Calculated properties

Within HSE06 hybrid DFT, the Fe interstitial (Fe_i) in ZrHfO4 (#2) (ordered alloy) (remark: a lower state may be missing; a charge may not be stable; this method missed its lab check) is found to have a highest stable charge of 4 e.